[r²SCAN+rVV10] hydroxylated alpha-Al2O3 (0001) carrying 15.3 × 10¹⁴ bridging OH/cm², band of the O-H stretch of hydrogen-bonded OH bonded to two Al (the lower in wavenumber of 2 such; one mode per cell) at the reacting site before the step O-H* + O-Hf(OH)3* → (O)2Hf(OH)2* + H2O (earlier: HfCl4 binds at O-H and loses Cl as HCl, then H2O replaces the grafted group's Cl with OH, releasing HCl (three times)), 1.4 nm² cell (remark: such values missed their lab check in r2SCAN+rVV10; rough for a hydrogen-bonded group): anharmonicity-corrected wavenumber (Morse model) = 3365 cm⁻¹
[HISS] baddeleyite (zirconium dioxide), Ni-for-Zr substitution (NiZr), net spin 1 μB at charge -1 and 2 μB at charge -2 (remark: such values missed their lab check): E_rel (q = -1, from the q = -2 geometry) = 1.14 eV, mean number of phonons emitted (Huang–Rhys factor) on relaxing in charge state -1 from the charge -2 geometry = 22, ħω_eff, charge state q = -1, along the -1/-2 configuration coordinate = 46 meV, E_rel (q = -2, from the q = -1 geometry) = 1.43 eV, mean number of phonons emitted (Huang–Rhys factor) on relaxing in charge state -2 from the charge -1 geometry = 31, ħω_eff, charge state q = -2, along the -1/-2 configuration coordinate = 41 meV
[optB86b-vdW] bilayer of H-WSeTe (Se-W-Te from the bottom) on H-WSeTe (Te-W-Se from the bottom) sliding from AbA BcB to AbA CaC stacking, sites lettered from the bottom, anions in capitals (remark: not checked against measurements; sensitive to the choice of valence shells): shear domain-wall energy per unit length in the FK model = 0.969 eV/nm, tensile DW energy (FK model) = 1.498 eV/nm, width of a tensile stacking boundary according to the Frenkel-Kontorova model = 5.94 nm
[harmonic transition-state theory on rev-vdW-DF2] the reaction MoOF4* → MoOF3* + F* on Mo(110) precovered with 10.7 O per nm², 1.12 nm² cell (remark: this method missed its lab check on clean surfaces' barriers; the layer rearranges into a higher form than its reference, and a lower one may exist; the layer has a lower arrangement that the search missed): log10 of the backward rate constant in site⁻¹ s⁻¹ at 300 °C and unit coverages = 2.8